MgSb4Te7(10-14) slab (P-3m1)
functional: r2SCAN+rVV10
γ_surf: 0.41 J m-2

beta-SnSe (Cmcm), (010) surface
functional: r2SCAN+rVV10
γ_surf: 0.26 J m-2

Ag2ZnIn2S5 (Cm), interstitial P
functional: r2SCAN, against HSE06's band edges
donor ionization energy: 0.37 eV
acceptor CTL w.r.t. VBM: 1.02 eV
depth of the deepest CTL from the closest band edge: 0.37 eV

TiCu4 (Pnma)
functional: r²SCAN
shear modulus: 57 GPa
elastic modulus: 153 GPa

Sc2MoO6 (P4_2/mnm)
functional: HSE
calculated minimum vertical gap between the valence and conduction bands: 3.16 eV
calculated band gap including spin-orbit coupling: 3.14 eV
density: 4.49 g cm⁻³
decomposition energy (negative if stable): 98 meV/atom

ordered AlSb0.25As0.75 (P-43m)
functional: derived from a search for surface states (r2SCAN+rVV10)
fraction of the bulk semilocal band gap retained at the surface: 99 %

Sc5WRu6 (Cmmm), H_{i}
functional: r²SCAN
binding energy for single-H insertion: 0.71 eV
relaxation volume of one H interstitial: 3.2 Å^3
change in total magnetization of the cell upon insertion of one H atom: 0.00 μB

Mn3Ni9In3Al (Pm-3m)
functional: r²SCAN
density: 8.49 g cm⁻³
decomposition energy (negative if stable): 78 meV/atom
cohesive energy of the solid: 4.12 eV atom⁻¹
electronic density of states at the Fermi level N(EF): 0.70 per eV per atom

Ca2NiAl4Sn2 (I4/mmm)
functional: r²SCAN
magnetization M: 0.00 μB/atom

Ta54B (P4/mmm), spin-restricted
functional: r²SCAN
density: 16.53 g cm⁻³
cohesive energy of the solid: 7.87 eV atom⁻¹
electronic density of states at the Fermi level N(EF): 1.163 per eV per atom

ScTi2VC3N (Amm2)
functional: r²SCAN
density: 4.96 g cm⁻³
decomposition energy (negative if stable): 139 meV/atom
cohesive energy of the solid: 6.76 eV atom⁻¹
electronic density of states at the Fermi level N(EF): 0.29 per eV per atom

MnFeCo2(111) slab (P4/mmm), slab: large
functional: RPBE
RPBE ΔE_ads(*H): -0.57 eV
RPBE ΔE_ads(*N): -0.89 eV
difference in energy of adsorption (H minus N) at the GGA-RPBE level: 0.32 eV